Simulation summary

BGaN2 (I-42d, #122)
functional: HSE06 hybrid DFT
volume: 8.2 Å³/atom